DFT results

## K₃NaSn₃Se₈ in P4/nbm, No. 125
vdW-DF2 results
ΔHf: -0.81 eV per atom